platinum digermanide [Fm-3m], (311)-oriented surface, 9.0 Å thick layer | r2SCAN | average nearest-neighbor distance 2.533 angstrom | film thickness measured between the outermost atomic centers 7.899 angstrom | shortest interatomic distance 2.442 angstrom
BaPdIn [C2/m], (110)-oriented surface, 8.8 Å thick layer | r2SCAN | average nearest-neighbor distance 2.809 angstrom | film thickness measured between the outermost atomic centers 7.757 angstrom | shortest interatomic distance 2.625 angstrom